First-principles data

Formula; System; Theory; Height relative to the layer mid-plane (negative below) [Å]; net Bader charge of Re [e]; Hirshfeld magnetic moment of Re [Bohr magnetons]; M_tot [Bohr magnetons]; d_min(Re–S) [Å]; d_min(Re–Nb) [Å]
one Re atom on a free-standing trigonal-prismatic (1H) NbS2 monolayer missing one S atom from its upper face; at the saddle point for penetration through the sheet; rev-vdW-DF2; -0.77; 0.54; 0.45; 0.74; 2.33; 2.68